DFT results

PPd3Si2Ti3 [No. 189]; r²SCAN; shear modulus: 89 GPa; Young's modulus: 229 GPa
Ir2LaSi [No. 141]; GGA-PBE; shear modulus: 65.3 GPa; Young's modulus: 172 GPa
Gd4PbSe3 [No. 139]; r²SCAN; shear modulus: 42 GPa; Young's modulus: 105 GPa
As2Ir2K [No. 139]; r²SCAN; shear modulus: 36 GPa; Young's modulus: 90 GPa
NbVNi2B2 [Pmn21]; r²SCAN; shear modulus: 171 GPa; Young's modulus: 425 GPa
CsHf2LaS6 [No. 12]; r²SCAN; shear modulus: 14 GPa; Young's modulus: 35 GPa
Al5Pd2Pt8Sc5 [No. 87]; GGA-PBE; shear modulus: 21.3 GPa; Young's modulus: 61 GPa
CsNaSe [No. 129]; r2SCAN+rVV10; shear modulus: 10.2 GPa; Young's modulus: 26 GPa
BaCsGa2Sn2 [No. 194]; r²SCAN; shear modulus: 21 GPa; Young's modulus: 51 GPa
PtYb [No. 221]; GGA-PBE; shear modulus: 34.3 GPa; Young's modulus: 91 GPa
FeGdNi4Si3 [No. 123]; r²SCAN; shear modulus: 87 GPa; Young's modulus: 222 GPa
Br4PbTl2 [No. 9]; r2SCAN+rVV10; shear modulus: 8 GPa; Young's modulus: 22 GPa